| formula | symmetry | method | remark | result |
|---|---|---|---|---|
| AsBi3P2 | Cm, No. 8 | HSE06+D3(BJ) | doubtful: the gap is so narrow that the bands may be inverted | directionally averaged hole effective mass (harmonic mean) 0.203 m_e |
| Li2RbF3 | I4/mmm, No. 139 | DFT-PBEsol | doubtful | directionally averaged hole effective mass (harmonic mean) 2.205 m_e |
| Ba6Te2S3Se | C2, No. 5 | r²SCAN+D4 | - | directionally averaged hole effective mass (harmonic mean) 0.584 m_e |
| AgAlSeTe | I212121 | DFT-PBEsol | - | directionally averaged hole effective mass (harmonic mean) 0.303 m_e; G_VRH 17.28 GPa; Hill-averaged Young's modulus 46.84 GPa; ν (Hill average) 0.355; longitudinal acoustic velocity (polycrystalline average) 3.820 km s⁻¹ |
| CuNa2PS4 | I-4, No. 82 | DFT-PBEsol | doubtful | directionally averaged hole effective mass (harmonic mean) 1.727 m_e |
| WCa2O5 | C2/c, No. 15 | DFT-HSE06 | - | directionally averaged hole effective mass (harmonic mean) 1.901 m_e; G_VRH 62.70 GPa; Hill-averaged Young's modulus 154.4 GPa; maximum zone-centre vibrational frequency of the computational cell 930.9 1/cm; ν (Hill average) 0.232; longitudinal acoustic velocity (polycrystalline average) 5.756 km s⁻¹ |
| Na2Mg2Si2O7 | P-31m | DFT-r2SCAN | doubtful | directionally averaged hole effective mass (harmonic mean) 1.740 m_e |
| NaLiTiTeO6 | R3 | DFT-r2SCAN | - | directionally averaged hole effective mass (harmonic mean) 3.749 m_e; maximum zone-centre vibrational frequency of the computational cell 709.9 1/cm; enthalpy of mixing ΔH_mix from the R3 end members Na2TiTeO6 and Li2TiTeO6 4.075 meV atom⁻¹ |
| Mg5CaP4 | P-3m1, No. 164 | r²SCAN+SOC | - | directionally averaged hole effective mass (harmonic mean) 0.361 m_e |
| NbTaLi2Se6 | R3, No. 146 | DFT-r2SCAN | - | directionally averaged hole effective mass (harmonic mean) 2.526 m_e; maximum zone-centre vibrational frequency of the computational cell 303.4 1/cm; enthalpy of mixing ΔH_mix from the R3c end members LiTaSe3 and LiNbSe3 -0.370 meV atom⁻¹ |
| La6Cu2SiGeSe14 | P3 | DFT-r2SCAN | - | directionally averaged hole effective mass (harmonic mean) 0.921 m_e; maximum zone-centre vibrational frequency of the computational cell 435.0 1/cm; enthalpy of mixing ΔH_mix from the P63 end members La3CuSiSe7 and La3CuGeSe7 0.147 meV atom⁻¹ |
| TaRb2SCl5 | I4mm, No. 107 | OFR2 | doubtful | directionally averaged hole effective mass (harmonic mean) 1.596 m_e |